HSE06 predicts that Sb6O8Te in R-3, No. 148 has a volume of 19.9 Å³/atom.